Computed values

Compound; Symmetry; Case; Method; Remark; Result
Cd1 Ga2 O4; P-42m, tetragonal; Ge at the Ga position, 1 in 8; DFT (LDA); doubtful: it includes the strain energy of another functional's geometry; substitution energy 0.95 eV
Eu2SiS4; P21/m; Lu substituting for Eu (site 2 of 2), 12.5% Lu; r²SCANh; -; "theoretical largest eigenvalue gap in the neighborhood of the Fermi level 0.740 eV; theoretical HOMO-LUMO gap 0.000 eV"